Calculations on Al/Al(111), single adatom at a B-type step with alternating Al and Ta edge atoms with transition-state theory on r2SCAN+rVV10 (remark: this method missed its lab check on barriers; the added element's arrangement is assumed) yield a hopping rate per path for step descent at 25 °C of 3e+08 s⁻¹, a hopping rate per path for step descent at 100 °C of 1.8e+09 s⁻¹, a hopping rate per path for step descent at 250 °C of 1.5e+10 s⁻¹ and a hopping rate per path for step descent at 400 °C of 4.7e+10 s⁻¹.
Calculations on a single Cr atom adsorbed at an A-type, square-microfaceted step of Pt(111) with transition-state theory on PBEsol (remark: the same calculation in r2SCAN+rVV10 missed its lab check on barriers) yield a hopping rate per path for step descent at 25 °C of 40000 s⁻¹, a hopping rate per path for step descent at 100 °C of 1.5e+06 s⁻¹, a hopping rate per path for step descent at 250 °C of 9.2e+07 s⁻¹ and a hopping rate per path for step descent at 400 °C of 9.1e+08 s⁻¹.
Calculations on a single Mg atom adsorbed at an A-type, square-microfaceted step of Os(0001) with transition-state theory on RPBE with r2SCAN+rVV10's prefactor (remark: the same calculation in r2SCAN+rVV10 missed its lab check on barriers; only a scale, as the barrier is under 3 kT) yield a hopping rate per path for step descent at 250 °C of 2.8e+11 s⁻¹ and a hopping rate per path for step descent at 400 °C of 4.6e+11 s⁻¹.
With transition-state theory on PBEsol with r2SCAN+rVV10's prefactor, we obtain for a single Pd adatom at a B step (with a triangular microfacet) of Au(111) (remark: the same calculation in r2SCAN+rVV10 missed its lab check on barriers) a hopping rate per path for step descent at 25 °C of 20 s⁻¹, a hopping rate per path for step descent at 100 °C of 3400 s⁻¹, a hopping rate per path for step descent at 250 °C of 1.2e+06 s⁻¹ and a hopping rate per path for step descent at 400 °C of 3e+07 s⁻¹.
With transition-state theory on PBEsol with r2SCAN+rVV10's prefactor, we obtain for a single Zn atom adsorbed at a close-packed step of Mo(110) (remark: the same calculation in r2SCAN+rVV10 missed its lab check on barriers) a hopping rate per path for step descent at 25 °C of 12000 s⁻¹, a hopping rate per path for step descent at 100 °C of 570000 s⁻¹, a hopping rate per path for step descent at 250 °C of 4.7e+07 s⁻¹ and a hopping rate per path for step descent at 400 °C of 5.4e+08 s⁻¹.
Calculations on a lone In adatom on stepped Pd(111) at the B step (triangular microfacet) with transition-state theory on r2SCAN+rVV10 with PBEsol's prefactor (remark: this method missed its lab check on barriers; the slab's magnetism may be an artefact) yield a hopping rate per path for step descent at 25 °C of 78000 s⁻¹, a hopping rate per path for step descent at 100 °C of 2.2e+06 s⁻¹, a hopping rate per path for step descent at 250 °C of 1e+08 s⁻¹ and a hopping rate per path for step descent at 400 °C of 8.5e+08 s⁻¹.
With transition-state theory on PBEsol with r2SCAN+rVV10's prefactor, we obtain for a single Bi atom adsorbed at an A-type, square-microfaceted step of Zn(0001) (remark: the same calculation in r2SCAN+rVV10 missed its lab check on barriers; only a scale, as the barrier is under 3 kT) a hopping rate per path for step descent at 25 °C of 3.5e+11 s⁻¹, a hopping rate per path for step descent at 100 °C of 4.6e+11 s⁻¹, a hopping rate per path for step descent at 250 °C of 6.3e+11 s⁻¹ and a hopping rate per path for step descent at 400 °C of 7.5e+11 s⁻¹.
With transition-state theory on r2SCAN+rVV10 with PBEsol's prefactor, we obtain for a single Cu adatom at a B step (with a triangular microfacet) of Ru(0001) (remark: this method missed its lab check on barriers; the program warned about an electronic state; the slab's magnetism may be an artefact) a hopping rate per path for step descent at 100 °C of 18000 s⁻¹.
With transition-state theory on PBEsol with r2SCAN+rVV10's prefactor, we obtain for a single Ti atom adsorbed at a close-packed step of Ag(100) (remark: the same calculation in r2SCAN+rVV10 missed its lab check on barriers; the adatom is metastable, as it's lower once it enters or rearranges the surface) a hopping rate per path for step descent at 25 °C of 2.6e-06 s⁻¹, a hopping rate per path for step descent at 100 °C of 0.012 s⁻¹, a hopping rate per path for step descent at 250 °C of 190 s⁻¹ and a hopping rate per path for step descent at 400 °C of 41000 s⁻¹.
Calculations on a single Mo atom adsorbed at an A-type, square-microfaceted step of Mg(0001) with transition-state theory on RPBE with r2SCAN+rVV10's prefactor (remark: the same calculation in r2SCAN+rVV10 missed its lab check on barriers; the adatom is metastable, as it's lower once it enters or rearranges the surface) yield a hopping rate per path for step descent at 25 °C of 380000 s⁻¹, a hopping rate per path for step descent at 100 °C of 8.4e+06 s⁻¹, a hopping rate per path for step descent at 250 °C of 2.9e+08 s⁻¹ and a hopping rate per path for step descent at 400 °C of 2e+09 s⁻¹.
Calculations on a single Al atom adsorbed at an A-type, square-microfaceted step of Re(0001) with transition-state theory on r2SCAN+rVV10 (remark: this method missed its lab check on barriers) yield a hopping rate per path for step descent at 25 °C of 1.8e+06 s⁻¹, a hopping rate per path for step descent at 100 °C of 3.4e+07 s⁻¹, a hopping rate per path for step descent at 250 °C of 9.3e+08 s⁻¹ and a hopping rate per path for step descent at 400 °C of 5.9e+09 s⁻¹.
Calculations on a single Sn atom adsorbed at an A-type, square-microfaceted step of Co(0001) with transition-state theory on RPBE (remark: the same calculation in r2SCAN+rVV10 missed its lab check on barriers) yield a hopping rate per path for step descent at 25 °C of 4600 s⁻¹, a hopping rate per path for step descent at 100 °C of 200000 s⁻¹, a hopping rate per path for step descent at 250 °C of 1.5e+07 s⁻¹ and a hopping rate per path for step descent at 400 °C of 1.7e+08 s⁻¹.
With transition-state theory on PBEsol, we obtain for a single Au adatom at a B step (with a triangular microfacet) of Rh(111) (remark: the same calculation in r2SCAN+rVV10 missed its lab check on barriers) a hopping rate per path for step descent at 25 °C of 56000 s⁻¹, a hopping rate per path for step descent at 100 °C of 1.7e+06 s⁻¹, a hopping rate per path for step descent at 250 °C of 7.9e+07 s⁻¹ and a hopping rate per path for step descent at 400 °C of 6.8e+08 s⁻¹.
Calculations on a single Cu atom adsorbed at an A-type, square-microfaceted step of Hf(0001) with transition-state theory on r2SCAN+rVV10 with PBEsol's prefactor (remark: this method missed its lab check on barriers; the slab's magnetism may be an artefact) yield a hopping rate per path for step descent at 25 °C of 1.5 s⁻¹, a hopping rate per path for step descent at 100 °C of 430 s⁻¹, a hopping rate per path for step descent at 250 °C of 260000 s⁻¹ and a hopping rate per path for step descent at 400 °C of 9.3e+06 s⁻¹.
With transition-state theory on RPBE with r2SCAN+rVV10's prefactor, we obtain for a lone Co adatom on stepped Ir(111) at the B step (triangular microfacet) (remark: the same calculation in r2SCAN+rVV10 missed its lab check on barriers) a hopping rate per path for step descent at 25 °C of 2.5e+07 s⁻¹, a hopping rate per path for step descent at 100 °C of 2.5e+08 s⁻¹, a hopping rate per path for step descent at 250 °C of 3.4e+09 s⁻¹ and a hopping rate per path for step descent at 400 °C of 1.5e+10 s⁻¹.